Calculations on Si–Si bond rupture in aqueous medium with HF as the etching species (silicon represented by the cluster Si(SiH3)2(OH)–SiH3) (6 further explicit waters, etchant at 1 mol/L, associative path) with ωB97M-V/C-PCM//B3LYP-D4 (remark: this method missed its lab check; in ωB97M-V/SMD it lies below a neighboring minimum, so is no barrier from that side) yield a free energy of the H-transfer transition state TS3 relative to the isolated reactants at 25 °C of 93.9 kJ/mol. Calculations on the reaction CCCCC* → CCC* + C2* on Al/Ni-terminated NiAl(110) with harmonic transition-state theory on rev-vdW-DF2 (remark: this method missed its lab check on barriers) yield a 200 °C forward rate constant, log10(k/s⁻¹) of -1.6, a 300 °C forward rate constant, log10(k/s⁻¹) of 0.8, a 400 °C forward rate constant, log10(k/s⁻¹) of 2.5 and a log10 of the reverse reaction rate per site in s⁻¹ at unit coverages and 300 °C of 3.4.